Computed values

Bi2Se in P-3m1 was studied in r2SCAN+rVV10, where its nearest neighbours (Bi–Se) equals 2.94 Å and its nearest neighbours (Bi–Bi) equals 3.04 Å. Cs3Bi2I3Cl6 in P-3m1 was studied in r2SCAN+rVV10, where its nearest neighbours (Bi–Cl) equals 2.58 Å, its nearest neighbours (Bi–I) equals 3.16 Å, its nearest neighbours (Cs–Cl) equals 3.66 Å and its nearest neighbours (Cs–I) equals 4.05 Å. Within r2SCAN+U, FeInF5 in Immm is found to have a nearest neighbours (Fe–F) of 1.90 Å and a nearest neighbours (In–F) of 2.00 Å. Sc3PdGa2 in P4/mmm was studied in r²SCAN, where its nearest neighbours (Sc–Pd) equals 2.86 Å and its nearest neighbours (Sc–Ga) equals 2.89 Å. Cu7Ag in C2/m was studied in r²SCAN, where its nearest neighbours (Cu–Cu) equals 2.49 Å and its nearest neighbours (Ag–Ag) equals 2.62 Å. Within r²SCAN, YHf2Rh2 in I4/mmm is found to have a nearest neighbours (Rh–Rh) of 2.55 Å, a nearest neighbours (Hf–Rh) of 2.65 Å and a nearest neighbours (Y–Rh) of 3.39 Å. Within r²SCAN, TlRuF6 in R-3m is found to have a nearest neighbours (Ru–F) of 1.87 Å and a nearest neighbours (Tl–F) of 2.93 Å. Within r²SCAN, BaNiPdGe2 in I-4m2 is found to have a nearest neighbours (Ni–Ge) of 2.43 Å, a nearest neighbours (Pd–Ge) of 2.43 Å and a nearest neighbours (Ba–Ge) of 3.53 Å.